First-principles data

With rev-vdW-DF2, we obtain for the bond scission of adsorbed N2O that gives N2* and O* on molybdenum (110) (remark: this method missed its lab check; it probably has a faster way to split; no saddle, as the path falls straight to the products; a reactant or product has no intact minimum) an apparent barrier along the proposed path, referenced to the gas-phase reactant of -2.99 eV.
Calculations on the reaction Zn(Me-amd)(C2H5)* → Zn(C2H5)* + Me-amd* on Ru(0001) (Me-amd: N,N'-dimethylacetamidinate) with r²SCAN+rVV10//rev-vdW-DF2 (remark: the same calculation in rev-vdW-DF2 missed its lab check; no saddle, as the path falls straight to the products; a reactant or product has no intact minimum) yield an apparent barrier along the proposed path, referenced to the gas-phase reactant of -3.69 eV.